Computed values

scandium aluminate (ScAlO3) (#161) by GW (G0W0@PBE) → computed Eg (direct) 7.368 eV
Al5BP6 (#156) by PBEsol → computed Eg (direct) 0.793 eV
LiCa2LaTi4O12 (#139), at 8 GPa by HSE06 → computed Eg (direct) 3.530 eV
GaAl4As4Sb (#160), -1.6% biaxial strain in the (0001) plane by PBE → computed Eg (direct) 0.190 eV
GeSnO2 (#99), on the lattice of CdSnO2 by HSE06@PBE → computed Eg (direct) 2.582 eV
SnSiGe2 (#115) by HSE06 → computed Eg (direct) 0.558 eV
bazirite (barium zirconium silicate), -4.5% biaxial strain in the (0001) plane by HSE06 → computed Eg (direct) 6.755 eV
gamma-silver iodide, +3% biaxial strain in the (001) plane, other dimensions held by HSE06 → computed Eg (direct) 2.493 eV [lab value: unstrained AgI (zincblende, F-43m): band gap = 2.8 eV]